[DFT-PBEsol] Mg₄CuAl in No. 97: minimum optical phonon frequency ω_min at the Γ point (imaginary modes negative) = 116.3 cm-1, phonon-limited basal-plane resistivity at 300 K = 8.367 μΩ cm, 300 K lattice-scattering resistivity along c = 8.667 μΩ cm, total EPC strength λ = 0.360, electronic mean free path ℓ at 300 K = 13.85 nm
[DFT-r2SCAN] Ce₂N₂Se in No. 164, (0001)-plane biaxial strain: -3%, cell clamped out of plane: minimum optical phonon frequency ω_min at the Γ point (imaginary modes negative) = 124.4 cm-1
[PET-MAD-S 1.6 (machine-learned potential)] SrRh₂Sb₂ in No. 154: minimum optical phonon frequency ω_min at the Γ point (imaginary modes negative) = 26.67 cm-1
[DFT-r2SCAN] ilmenite-type zinc metagermanate in No. 148, +2.4% biaxial strain parallel to (0001): minimum optical phonon frequency ω_min at the Γ point (imaginary modes negative) = 125.0 cm-1, ⟨ε∞⟩ = 4.146, polarization-averaged long-wavelength refractive index = 2.036, linear birefringence (e-ray index minus o-ray index) = -0.077
[DFT-HSE06] LaScTa₂O₈ in No. 5, using the LaLuTa₂O₈ cell parameters: minimum optical phonon frequency ω_min at the Γ point (imaginary modes negative) = 74.24 cm-1
[MACE-MPA-0 (machine-learned potential)] Ag₂PtPd in No. 123: minimum optical phonon frequency ω_min at the Γ point (imaginary modes negative) = 66.14 cm-1
[DFT-PBEsol] Mo₄ZnInC₂ in No. 187: minimum optical phonon frequency ω_min at the Γ point (imaginary modes negative) = 71.23 cm-1, phonon-limited basal-plane resistivity at 300 K = 18.90 μΩ cm, 300 K lattice-scattering resistivity along c = 139.7 μΩ cm, total EPC strength λ = 0.508, electronic mean free path ℓ at 300 K = 4.840 nm
[DFT-PBEsol] Y2Ru2Zn in Immm: minimum optical phonon frequency ω_min at the Γ point (imaginary modes negative) = 113.3 cm-1
[DFT-r2SCAN] PbMgSSe in C2/m: minimum optical phonon frequency ω_min at the Γ point (imaginary modes negative) = 47.33 cm-1, average κL at 300 K = 1.174 W/(m K), lattice thermal conductivity (κxx + κyy + κzz)/3 at 300 K with one isotope per element = 1.178 W/(m K)
[MACE-MPA-0 (machine-learned potential)] Ca₆InGaO₂ in No. 225: minimum optical phonon frequency ω_min at the Γ point (imaginary modes negative) = 29.19 cm-1
[DFT-PBEsol] chalcopyrite silver aluminium sulfide in No. 122, uniaxially strained by +1% along [001]: minimum optical phonon frequency ω_min at the Γ point (imaginary modes negative) = 35.90 cm-1, ⟨ε∞⟩ = 6.146, polarization-averaged long-wavelength refractive index = 2.479, linear birefringence (e-ray index minus o-ray index) = -0.058 [experimental value: unstrained AgAlS2 (chalcopyrite, I-42d): refractive index 2.3]
[PET-OMat-S (machine-learned potential)] SbInF₆ in No. 148, using the SbRhF₆ cell parameters: minimum optical phonon frequency ω_min at the Γ point (imaginary modes negative) = 86.59 cm-1
[HSE12s] Ti₂TaAl₅ in No. 47: minimum optical phonon frequency ω_min at the Γ point (imaginary modes negative) = 148.6 cm-1
[DFT-PBEsol] ZnAl₂HfN₄ in No. 121: minimum optical phonon frequency ω_min at the Γ point (imaginary modes negative) = 166.7 cm-1, ⟨ε∞⟩ = 5.891, polarization-averaged long-wavelength refractive index = 2.427, linear birefringence (e-ray index minus o-ray index) = 0.037
[HSE06+D3(BJ)] SiSTe in R-3m: minimum optical phonon frequency ω_min at the Γ point (imaginary modes negative) = 30.36 cm-1
[DFT-HSE06] Sr₂FeO₂F₂ in No. 139, -3.6% [110] uniaxial strain, lateral dimensions fixed: minimum optical phonon frequency ω_min at the Γ point (imaginary modes negative) = 122.4 cm-1